Computed values

Si_3≡P configuration, P substituting for the dangling-bond C, near the Al₂O₃/4H-SiC(0001) interface, 1.1 Å inside 4H-SiC from interface 2, Al₂O₃/4H-SiC on the (0001̄) C face / DFT-HSE06 (remark: one site in one model; shallow levels aren't counted) / q (stable for all E_F in the 4H-SiC gap) 0.00 e